formula, method, grafting energy [eV per site]
H on strained Si(111) (ε = +2%), PBEsol, 0.000
⅔ Cl + ⅓ NC on Si(111) at +2% strain, PBEsol, -0.528